Computed values

Y<sub>2</sub>PtZn in No. 123 | HISS | lowest zone-centre optic mode frequency (negative when imaginary) 81.87 cm⁻¹
PbGe<sub>2</sub>SSe<sub>2</sub> in No. 156 | DFT-PBEsol | lowest zone-centre optic mode frequency (negative when imaginary) -41.42 cm⁻¹
Pb<sub>2</sub>SnSiAs<sub>4</sub> in No. 121 | PET-MAD-S 1.6 (machine-learned potential) | lowest zone-centre optic mode frequency (negative when imaginary) 31.73 cm⁻¹
Li<sub>2</sub>LaNi in No. 63 | PET-OMat-S (machine-learned potential) (remark: doubtful: it relaxed to a cell whose proportions differ from the given one's by over 8%) | lowest zone-centre optic mode frequency (negative when imaginary) 45.78 cm⁻¹
AlAuB<sub>4</sub> in No. 191 | MACE-MPA-0 (machine-learned potential) | lowest zone-centre optic mode frequency (negative when imaginary) -134.2 cm⁻¹
BiIn<sub>5</sub>S<sub>2</sub>Te<sub>7</sub> in No. 8 | rVV10 | lowest zone-centre optic mode frequency (negative when imaginary) -50.31 cm⁻¹
Ta<sub>3</sub>Ni in No. 223 | MACE-MPA-0 (machine-learned potential) | lowest zone-centre optic mode frequency (negative when imaginary) 74.51 cm⁻¹
Ir<sub>2</sub>GeB<sub>2</sub> in No. 139 | PET-OMAD-S (machine-learned potential) | lowest zone-centre optic mode frequency (negative when imaginary) 114.9 cm⁻¹
C<sub>2</sub>Cl<sub>4</sub>N<sub>3</sub>Bi in No. 63 | rVV10 | lowest zone-centre optic mode frequency (negative when imaginary) -108.5 cm⁻¹
Sr3Ca3As4Sb2 in P-62m | PET-OMAD-S+D3(BJ) (machine-learned potential) | lowest zone-centre optic mode frequency (negative when imaginary) 72.94 cm⁻¹
Ta<sub>7</sub>Mo in No. 139 | DFT-PBEsol | lowest zone-centre optic mode frequency (negative when imaginary) 102.3 cm⁻¹
SbPS in P4/nmm | HSE06+D3(BJ) | lowest zone-centre optic mode frequency (negative when imaginary) -378.6 cm⁻¹
PtGe<sub>2</sub>SeTe<sub>2</sub> in No. 44 | PET-OMat-S (machine-learned potential) | lowest zone-centre optic mode frequency (negative when imaginary) 36.55 cm⁻¹
SrAg6Si2 in P4/mmm | DFT-HSE06 | lowest zone-centre optic mode frequency (negative when imaginary) 68.67 cm⁻¹
Eu2PtCuAl4 in Amm2 | DFT-r2SCAN | lowest zone-centre optic mode frequency (negative when imaginary) 75.89 cm⁻¹
CeOI2 in R3m | SevenNet-l3i5+D3(BJ) (machine-learned potential) | lowest zone-centre optic mode frequency (negative when imaginary) 59.87 cm⁻¹